Calculated properties

Within r2SCAN+U, monoclinic La2MgMnO6 (lanthanum magnesium manganese oxide) (space group C2/m, no. 12) is found to have a heat of formation of -3.20 eV/atom. orthorhombic intermetallic TaPt2Zn2 (space group Cmmm, no. 65) was studied in DFT (r2SCAN), where its heat of formation equals -0.50 eV/atom.